At the PBE+D3 level, a neutral O vacancy (next to 1 Ge, 1 Si and 1 Sn) in Ge2SnSiO8 (Immm) (36-atom cell, from the pure elements) (remark: doubtful: it includes the strain energy of another functional's geometry) shows a formation energy E_f of 3.9 eV. According to DFT (r2SCAN), the (110) surface of RuIrSi2 (P4/mmm) (6.3 Å film) (remark: doubtful) has a DOS near E_F (about ±0.2 eV) of 0.343 states/eV per atom. According to r2SCAN+D3(BJ), ordered Ga0.6Al0.4P (11-20) (R3m) (t_film = 7.8 Å) has an electron affinity (EA) of 4.2 eV. According to DFT-PBE, ordered Cs2Sb1.5P1.5 (Cm) has a volume of 46 Å³ per atom. At the DFT (r2SCAN) level, PbAu2Na2Ge (010) (Cm) (t_film = 9.3 Å) (remark: doubtful: it includes the strain energy of another functional's geometry) shows a surface formation energy of 0.6 J m-2. According to PET-OMat-S (machine-learned potential), WTiGe2Si2 (F222) has a K_0 of 168 GPa. According to DFT (LDA), Zn3Cd3S4Se2 (P3m1) has a volume of 23 Å³ per atom. At the DFT-PBE level, a Li atom occupying a Zn lattice site (Li_Zn) in cubic Laves phase Zn2Mg (sublattice concentration 1/16) shows a lattice parameter a of 7.383 Å, an average distance from the dopant site to its 6 nearest neighbors of 2.597 Å and a per-atom volume change ΔV/V_0 of -0.072 %. At the DFT (r2SCAN) level, ordered Hf0.5Ti0.5O2 (001) (C2/m) (t_film = 6.5 Å) shows a VBM depth below vacuum of 7.0 eV. At the DFT-PBE level, BaNaP (10-10) (P-62m) (t_film = 13.6 Å) (remark: doubtful: it includes the strain energy of another functional's geometry) shows a surface formation energy of 0.6 J m-2. At the PET-OMat-S (machine-learned potential) level, MgCdZn2Se4 (Cm) shows a volume of 26 Å³ per atom. At the DFT (r2SCAN) level, ordered Ga0.5Al0.5N (P3m1) shows a lattice parameter a of 3.135 Å and a lattice parameter c of 15.37 Å. According to SevenNet-0 (machine-learned potential), L10-ordered GaMn (110) (t_film = 7.5 Å) has a surface formation energy of 1.3 J m-2. At the PET-OMat-S (machine-learned potential) level, ordered InP0.6As0.4 (100) (I-4m2) (t_film = 8.6 Å) shows a surface formation energy of 0.5 J m-2. According to hybrid DFT (HSE06), ordered CdSe0.2Te0.8 (11-20) (R3m) (t_film = 9.2 Å) has a VBM depth below vacuum of 5.9 eV. At the DFT-PBEsol level, ordered In0.5Ga0.5Sb (11-20) (P3m1) (t_film = 6.7 Å) shows a surface formation energy of 0.4 J m-2. According to rigid-ion Morse (force field), the (111) surface of Cu2O (Pn-3m) (9.7 Å film) has a surface formation energy of 0.7 J m-2. At the DFT-PBEsol level, InGa4As5 (I-4) shows a formation energy per atom of -0.3 eV per atom. According to DFT-PBEsol, the (11-20) surface of Cu2InAlO4 (P-3m1) (6.1 Å film) has a surface formation energy of 0.8 J m-2. At the PBE+D3 level, K3P (P6_3/mmc) shows a calculated min. direct gap of 0.302 eV. According to DFT (LDA), the (010) surface of In2BrI (Amm2) (7.0 Å film) has a VBM depth below vacuum of 5.2 eV. At the DFT-PBEsol level, Ti2HfN3 (110) (I4/mmm) (t_film = 4.3 Å) shows an average nearest-neighbor distance ⟨d_NN⟩ of 2.073 Å, a slab thickness between the outermost nuclei of 2.289 Å and a closest atom–atom distance of 2.059 Å. According to PBE+D3(BJ), Sn substituting for In in In4Sb3P (P-43m) (1 in 16) has a calculated HOMO-LUMO energy gap ΔE_HL of 0.000 eV. According to DFT-PBE, CuLiH2 (I-42d) has a lattice parameter a of 4.271 Å, a lattice parameter c of 7.551 Å, a density of 3.496 g/cm^3, an average nearest-neighbor distance ⟨d_NN⟩ of 1.733 Å and a closest atom–atom distance of 1.678 Å.